A fluorine-for-oxygen substitution in K2Zn(H2P2O7)2·2H2O [P-1, #2] (2i Wyckoff site with reduced coordinates (0.05, 0.21, 0.77)) was studied in r²SCAN with HSE06 band edges, where its transition level (1+/1-) above E_v equals 4.23 eV and its transition level (1+/1-) below E_c equals 2.91 eV. Interstitial Cu in Be2C [Fm-3m] was studied in r²SCAN with HSE06 band edges, where its donor level (1+/0) above E_v equals 1.89 eV and its donor ionization energy (1+/0) equals 0.02 eV. Within r²SCAN with HSE06 band edges, a vanadium-for-scandium substitution in BaSc2Si3O10 [P2_1/m, #11] (remark: further charges may be stable) is found to have a double donor level (2+/1+) above E_v of 1.38 eV, a double donor level (2+/1+) below E_c of 5.46 eV, a donor level (1+/0) above E_v of 2.46 eV, a donor ionization energy (1+/0) of 4.38 eV, an acceptor ionization energy (0/1-) of 4.48 eV and an acceptor level (0/1-) below E_c of 2.36 eV. Within hybrid DFT (HSE06), an iron-for-hafnium substitution in HfS2 [Fd-3m, #227] (remark: further charges may be stable) is found to have a transition level (3+/1+) above E_v of 0.11 eV, a transition level (3+/1+) below E_c of 1.32 eV, a transition level (1+/1-) above E_v of 0.20 eV, a transition level (1+/1-) below E_c of 1.23 eV, a double acceptor level (1-/2-) above E_v of 1.10 eV and a double acceptor level (1-/2-) below E_c of 0.33 eV. Within r²SCAN+rVV10 with HSE06 band edges, a nitrogen-on-germanium antisite in Ba2GaGeN [P2_1/m, #11] is found to have a donor level (1+/0) above E_v of 0.37 eV and a donor ionization energy (1+/0) of 0.01 eV. Within r²SCAN with HSE06 band edges, a titanium-for-aluminum substitution in Ba3Al2F12 [Pnnm, #58] is found to have a donor level (1+/0) above E_v of 4.49 eV, a donor ionization energy (1+/0) of 4.72 eV, an acceptor ionization energy (0/1-) of 6.96 eV, an acceptor level (0/1-) below E_c of 2.26 eV, a transition level (1-/3-) above E_v of 8.47 eV and a transition level (1-/3-) below E_c of 0.74 eV. Within hybrid DFT (HSE06), a pair made of a nitrogen-for-oxygen substitution and an yttrium-for-zirconium substitution in monoclinic ZrO2 (remark: N_O–Y_Zr(+6) has rearranged away from the named sites; the host may rearrange around N_O–Y_Zr(+6); N_O–Y_Zr(+6) may not be converged) is found to have a transition level (6+/4+) above E_v of 0.37 eV and a transition level (6+/4+) below E_c of 4.84 eV. B on Sn's site in half-Heusler ScAuSn [F-43m] was studied in hybrid DFT (HSE06), where its acceptor ionization energy (0/1-) equals 0.03 eV and its acceptor level (0/1-) below E_c equals 0.28 eV.